FeCoSi (space group Pnma), +2.4% biaxial strain parallel to (010), zero out-of-plane strain | DFT (PBEsol) | net magnetization: 0.74 Bohr magnetons per atom
RuCu₅Pd₃ (space group Imm2) | DFT-LDA | net magnetization: 0.10 Bohr magnetons per atom